Calculations on monoclinic Cd$_{2}$As$_{3}$I (space group C2/c, #15) ((010)-plane biaxial strain: +1%) with DFT-PBEsol yield a hole mass (harmonic mean over directions) of 0.489 m_e, an energy relative to the unstrained cell of 0.863 meV/atom and a mean in-plane stress, positive in tension of 0.619 GPa.